First-principles data

Calculations on Y2PdGa (space group P2_1/m, #11) with isotropic Eliashberg theory in r²SCAN yield a superconducting temperature by isotropic Eliashberg theory of 0.2 K.